[HSE06@PBE] GaAlO3 (space group R-3), (10-11)-oriented surface, 8.1 Å thick: CBM depth below vacuum = 4.02 eV
[PET-MAD-S 1.6 (machine-learned potential)] GaSb: maximum zone-centre vibrational frequency of the computational cell = 221.4 cm-1
[vdW-DF-C09] GeBi2SeTe3 (space group R3m), 2D slab, 2-layer-thick film (remark: doubtful: the k-mesh, or the interpolation on it, may be too coarse): DOS within ~0.2 eV of E_F = 0.271 states/eV per atom
[RPBE] ordered AlSe0.5S0.5, 2D slab (remark: doubtful): IP = 6.00 eV
[DFT-PBEsol] rhombohedral BiFeO3 (space group R3c), neutral iron monovacancy (V_Fe), supercell of 30 atoms: average outward movement of the atoms coordinating the defect site = 0.200 angstrom, maximum host-atom displacement Δr_max = 0.246 angstrom
[DFT-r2SCAN] LiAgGa2Te4 (space group I-4), K substituting for Ag, 1 in 4: theoretical widest gap in the density of states around E_F = 1.486 eV, theoretical ε(lowest unoccupied) − ε(highest occupied) = 1.486 eV
[DFT-PBEsol] fluorite-type CoSi2 (space group Fm-3m), (311) surface, 9.6 Å film: DOS within ~0.2 eV of E_F = 0.509 states/eV per atom
[DFT (LDA)] MgCuAs (space group P4/nmm), nickel incorporated on the copper sublattice (Ni_Cu), site fraction 1/8 (remark: doubtful): DOS within ~0.4 eV of E_F = 0.171 states/eV per atom